Formula	System	Functional	Remark	ΔE vs. 0.75 SrTiO₃ (perovskite) + 0.25 SrHfO₃ (perovskite) [meV per formula unit]
(110)-oriented SrTiO₃/SrHfO₃ perovskite superlattice	3 and 1 cation planes in turn, stress-free	DFT-PBEsol	not checked against measurements	64.5